DFT results

O migration toward the Al-terminated (100) face of NiAl from below, the most weakly bound atom of an adsorbed layer of 10.6 O atoms/nm² (7 per cell), with the others left on the surface, from its most stable site up to 2.15 Å deep to that on the surface by r2SCAN+rVV10 on rescaled rev-vdW-DF2 geometries (remark: not checked against measurements; the layer reconstructs the surface, and other reconstructions may be lower; a whole plane shifted sideways, so it may depend on the slab's size; metastable, as a structure with a displaced host atom lies lower; a lower minimum on the inner side makes the barrier from there higher; the saddle leads to a state with a displaced host atom; not the effective barrier, as the route passes a lower minimum that would trap the atom) → energy of the saddle point relative to the starting site (without zero-point energy) 0.09 eV
inward diffusion of N at the Si-terminated C49-TiSi2(021) surface, axes a < c < b, the most weakly bound atom of an adsorbed layer of 9.8 N atoms/nm² (8 per cell), with the others left on the surface, from its most stable site on the surface to that up to 2.37 Å deep by r2SCAN+rVV10 on rescaled rev-vdW-DF2 geometries (remark: not checked against measurements; the real surface would probably be partly covered by its own adatoms; the layer reconstructs the surface, and other reconstructions may be lower; metastable, as a structure with one of the layer's atoms under the surface lies lower; a lower route may have been missed; the highest saddle may be that of a move along the surface; not the effective barrier, as the route passes a lower minimum that would trap the atom) → energy of the saddle point relative to the starting site (without zero-point energy) 0.39 eV
outward diffusion of F at the W(110) surface, the most weakly bound atom of an adsorbed layer of 10.5 F atoms/nm² (6 per cell), with the others left on the surface, from its most stable site 2.15 to 4.3 Å deep to that up to 2.15 Å deep by RPBE on rescaled rev-vdW-DF2 geometries (remark: not checked against measurements; the saddle leads to a state with another adatom moved; not the effective barrier, as the route passes a lower minimum that would trap the atom) → energy of the saddle point relative to the starting site (without zero-point energy) 0.66 eV
C migration toward the Ni/Si-terminated (010) face of NiSi from just beneath it, axes b < a < c, 1.7 C atoms/nm², from its most stable site 2.15 to 4.3 Å deep to that up to 2.15 Å deep by r2SCAN+rVV10 on rescaled rev-vdW-DF2 geometries (remark: not checked against measurements; metastable, as a structure with a displaced host atom lies lower; the saddle leads to a state with a displaced host atom; not the effective barrier, as the route passes a lower minimum that would trap the atom) → energy of the saddle point relative to the starting site (without zero-point energy) 0.42 eV
P out-diffusion at the Ru(10-10) surface, 1.4 P atoms/nm², from its most stable site 2.15 to 4.3 Å deep to that on the surface by RPBE on rescaled rev-vdW-DF2 geometries (remark: not checked against measurements; metastable, as a structure with a displaced host atom lies over 1 eV lower; the saddle leads to a state with a displaced host atom; not the effective barrier, as the route passes a lower minimum that would trap the atom) → energy of the saddle point relative to the starting site (without zero-point energy) 0.01 eV
Cl migration toward the Al-terminated (110) face of Al3Ta from below, 1.4 Cl atoms/nm², from its most stable site 2.15 to 5 Å deep to that on the surface by BEEF-vdW on rescaled rev-vdW-DF2 geometries (remark: not checked against measurements; metastable, as a structure with a displaced host atom lies over 1 eV lower; the saddle leads to a state with a displaced host atom; not the effective barrier, as the route passes a lower minimum that would trap the atom) → energy of the saddle point relative to the starting site (without zero-point energy) 0.12 eV
Si out-diffusion at the Rh(110) surface, 1.6 Si atoms/nm², from its most stable site 2.15 to 4.3 Å deep to that on the surface by rev-vdW-DF2 (remark: not checked against measurements; metastable, as a structure with a displaced host atom lies over 1 eV lower; a whole plane shifted sideways, so it may depend on the slab's size; the saddle leads to a state with a displaced host atom; not the effective barrier, as the route passes a lower minimum that would trap the atom) → energy of the saddle point relative to the starting site (without zero-point energy) 0.23 eV
O migration toward the Co/Si-terminated (110) face of CoSi2 from just beneath it, the most weakly bound atom of an adsorbed layer of 4.9 O atoms/nm² (4 per cell), with the others left on the surface, from its most stable site 2.15 to 4.3 Å deep to that up to 2.15 Å deep by BEEF-vdW on rescaled rev-vdW-DF2 geometries (remark: not checked against measurements; not the effective barrier, as the route passes a lower minimum that would trap the atom) → energy of the saddle point relative to the starting site (without zero-point energy) 0.53 eV
subsurface N migration toward the Si-terminated (112) surface of tetragonal-phase WSi2, 1.2 N atoms/nm², from its most stable site 2.15 to 4.3 Å deep to that up to 2.15 Å deep by RPBE on rescaled rev-vdW-DF2 geometries (remark: not checked against measurements; not the effective barrier, as the route passes a lower minimum that would trap the atom) → energy of the saddle point relative to the starting site (without zero-point energy) 0.41 eV
F outdiffusion at θ-CuAl2(001) (Al termination), the most weakly bound atom of an adsorbed layer of 5.5 F atoms/nm² (4 per cell), with the others left on the surface, from its most stable site 2.15 to 5 Å deep to that up to 2.15 Å deep by RPBE on rescaled rev-vdW-DF2 geometries (remark: not checked against measurements; not the effective barrier, as the route passes a lower minimum that would trap the atom) → energy of the saddle point relative to the starting site (without zero-point energy) 1.33 eV
N in-diffusion at the Mo/Si-terminated tetragonal MoSi2(110) surface, the most weakly bound atom of an adsorbed layer of 5.6 N atoms/nm² (3 per cell), with the others left on the surface, from its most stable site on the surface to that up to 2.15 Å deep by rev-vdW-DF2 (remark: not checked against measurements; the saddle leads to a state with another adatom moved; not the effective barrier, as the route passes a lower minimum that would trap the atom) → energy of the saddle point relative to the starting site (without zero-point energy) 1.03 eV